In the lab, CaO (Fm-3m) shows a shear modulus of 81.12 GPa (rock salt, single crystal, 298 K, Hill average from single-crystal constants, ultrasonic pulse) and a Young's modulus of 181 GPa (polycrystal, 273 K).
Task: estimate the r2SCAN+rVV10 result for CaO.
Answer: shear modulus G 84 GPa and Young's modulus 204 GPa

Q: What does r2SCAN+rVV10 give for CeInSb2 in C2221, No. 20?
A: The shear modulus G is 33 GPa and the Young's modulus is 82 GPa.

Task: estimate the r2SCAN+rVV10 result for Sc3CO2 in Immm.
Answer: shear modulus G 141 GPa and Young's modulus 337 GPa

Q: What does GGA-PBEsol give for Fe5AlSi4 in P4/mmm, No. 123?
A: The shear modulus G is 143 GPa and the Young's modulus is 360 GPa.

Task: estimate the r²SCAN result for Y4CoGa12 in Im-3m, No. 229.
Answer: shear modulus G 60 GPa and Young's modulus 146 GPa

Task: estimate the r²SCAN result for NiCoCr4S8 in F-43m.
Answer: shear modulus G 41 GPa and Young's modulus 106 GPa

Task: estimate the r²SCAN result for LiBaSb in P63/mmc, No. 194.
Answer: shear modulus G 25 GPa and Young's modulus 60 GPa

Q: What does r²SCAN give for ScRhSb in F-43m, No. 216?
A: The shear modulus G is 48 GPa and the Young's modulus is 128 GPa.

Q: What does r²SCAN give for Hf2CuGa3 in R-3m, No. 166?
A: The shear modulus G is 89 GPa and the Young's modulus is 220 GPa.

Task: estimate the r²SCAN result for Ho2InSe in Cmcm, No. 63.
Answer: shear modulus G 39 GPa and Young's modulus 100 GPa

Q: What does r²SCAN give for WNiP2 in P63/mmc, No. 194?
A: The shear modulus G is 122 GPa and the Young's modulus is 305 GPa.

Q: What does r2SCAN+rVV10 give for HgCdAsCl in Pmma, No. 51?
A: The shear modulus G is 10 GPa and the Young's modulus is 26 GPa.